We ran r2SCAN on La$_{5}$ScZn$_{4}$ (space group P4/mmm, #123) and found that its net magnetization is 0.03 Bohr magnetons per atom.
When a complex of an interstitial hydrogen atom and nitrogen at the phosphorus position in zincblende InP (space group F$\bar{4}$3m, #216) is calculated with r2SCAN, the binding energy (positive if bound) for (N$_{\mathrm{P}}$-H$_{\mathrm{i}}$)$^{+1}$ formed from N$_{\mathrm{P}}^{0}$ + H$_{\mathrm{i}}^{+1}$ is 1.11 eV.
When zirconium at the yttrium position in YCuSe$_{2}$ (space group C2/m, #12) (defect formation energy minimized over growth conditions) is calculated with r2SCAN with HSE06 band edges, the formation energy in the +1 charge state with the Fermi level at the valence band maximum is -0.08 eV, the formation energy in the 0 charge state with the Fermi level at the valence band maximum is 1.20 eV, the formation energy in the -1 charge state with the Fermi level at the valence band maximum is 3.11 eV, the formation energy in the -2 charge state with the Fermi level at the valence band maximum is 5.21 eV and the formation energy in the -3 charge state with the Fermi level at the valence band maximum is 7.71 eV.
When the (010) surface of BiSbO3 (space group Pnnm) (ending in Bi over O) is calculated with r2SCAN+rVV10, the shift of the outer Bi atoms toward the vacuum, relative to the slab midplane is 0.03 angstrom.